Calculated properties

tetragonal NaLaTi₂O₆ (P4/mmm), [110] axis strained uniaxially by +0.8% by PBEsol+U => calculated smallest direct gap 2.733 eV
trigonal SrAg₂Te₂ (P3̄m1) by r2SCAN-L => calculated smallest direct gap 1.281 eV